DFT results

SnSi4Ge2C in Cm, No. 8, -4.5% (001) biaxial strain by DFT (PBEsol) (remark: without LO-TO splitting) → top zone-centre optical mode 766 cm^-1
SrN2 in I4/mmm, No. 139 by rVV10 → volume per atom 15.5 Å³ per atom
RbCdIrBrCl5 in P1 by MACE-MPA-0+D3(BJ) (machine-learned potential) → bulk modulus B 16 GPa
Ge3Si2 in Imm2 by GFN1-xTB (tight binding) → lowest optical phonon frequency at Γ (imaginary shown as negative) 56.33 cm^-1